DFT results

crystal	symmetry	case	theory	average Al–O bond length (2 bonds of the defect Al, 80-site supercell, single k-point) [Å]	F-Al bond distance at the defect in the 80-site cell with one k-point [Å]	total magnetic moment (spin contribution) [Bohr magnetons]
cubic Sc2O3	Ia-3	Al on Sc's site next to F on O's site, charge -1, C1 symmetry	DFT-r2SCAN	1.904	1.950	0